The Ge-N pair (Ge_La–N_O) in A-lanthanum oxide (charge +2, on the O site with 4 La at 2.37 to 2.45 Å, atom: Ge with 3 O at 1.79 to 1.81 Å and 1 N at 1.86 Å, part of the defect) was studied in HSE06 ΔSCF on r2SCAN geometries (remark: such values missed their lab check), where its Ge 2p binding energy minus that of germanium substituting for lanthanum in charge state +1 equals -0.21 eV.
Within HSE06 ΔSCF on r2SCAN geometries, the Ga-Ge pair (Ga_Al–Ge_Al) in corundum (alumina) (charge -1, atom: Ge with 6 O at 2.07 to 2.30 Å, part of the defect) (remark: such values missed their lab check) is found to have a Ge 2p binding energy minus that of germanium substituting for aluminum in charge state +1 of -3.03 eV.
Within PBEsol ΔSCF on HSE06 geometries, a Ge atom (bonded to 3 Si at 2.41 to 2.65 Å and 1 Ge at 2.45 Å; 2.1 Å from the defect's centre; 0.9 Å into the Si0.5Ge0.5 from the interface) at a Ge vacancy (charge -2; 2.1 Å into the Si0.5Ge0.5 from the interface) in a stack of pseudomorphic Si₀.₅Ge₀.₅/Si(001) (remark: atoms' shifts narrowly missed their lab check; one small model of the interface) is found to have a Ge 2p core-level shift (CLS) referenced to the same atom in the defect-free cell of -0.76 eV, a Ge 2p initial-state shift referenced to the same atom without the defect of -0.67 eV and a ΔEB^final(Ge 2p), screening term only, vs. the same atom without the defect of -0.09 eV.
Within PBEsol ΔSCF on r2SCAN geometries, the N-P pair (N_O–P_Ge) in α-quartz germanium dioxide in No. 152 (charge 0, atom: Ge with 1 N at 1.76 Å and 3 O at 1.77 to 1.78 Å, 1.8 Å from the defect) (remark: such values missed their lab check) is found to have a binding-energy shift of the Ge 2p photoemission peak from its position in the defect-free material of -0.58 eV.